Calculations on Se substituting for Br (site 4 of 5) in Y6NiBr10 (P-1) (1 in 20) with DFT (PBEsol) (remark: doubtful) yield a total spin moment per cell of 0.497 μ_B and a maximum local spin moment of 0.025 μ_B.
With DFT (PBEsol), we obtain for a Cd_Cu center in BaCu₂O₂ (I4₁/amd, No. 141) (1 in every 12 substituted) (remark: doubtful: the moment doesn't fit the electron count, so bands are partly filled on this k-mesh) a total spin moment per cell of 0.778 μ_B and a maximum local spin moment of 0.079 μ_B.
With DFT (r2SCAN), we obtain for a Rb_Ba center (6-fold site) in Ba₃MoO₆ (P2₁/c, No. 14) (1 in every 12 substituted) a total spin moment per cell of 1 μ_B and a maximum local spin moment of 0.351 μ_B.
Calculations on a neutral Vac_Sr center (6-fold site) in Sr₃VSi₂O₈ (P3̄m1, No. 164) (42-atom host supercell) with r2SCAN+D3(BJ) yield a total spin moment per cell of 7 μ_B and a maximum local spin moment of 2.184 μ_B.
Calculations on a neutral Hg-on-S antisite in Cd2HgSTe2 (I-4m2) (30-atom cell) with TM (remark: doubtful) yield a total spin moment per cell of 0.138 μ_B and a maximum local spin moment of 0.012 μ_B.
With r2SCAN+D3(BJ), we obtain for Re substituting for Sn in LiNbO3-type ZnSnO3 (R3c) (1 in 8) a total spin moment per cell of 3 μ_B and a maximum local spin moment of 1.745 μ_B.
With DFT (PBEsol), we obtain for a neutral V_Mn center in Na₃Mn₂SbO₆ (C2/m, No. 12) (48-atom host supercell) (remark: doubtful: the moment doesn't fit the electron count, so bands are partly filled on this k-mesh) a total spin moment per cell of 3.675 μ_B and a maximum local spin moment of 4.177 μ_B.
Calculations on a neutral V_Cu center in CsCuSe₄ (P2₁2₁2₁, No. 19) (48-atom host supercell) with DFT (r2SCAN) (remark: doubtful) yield a total spin moment per cell of 0.480 μ_B and a maximum local spin moment of 0.043 μ_B.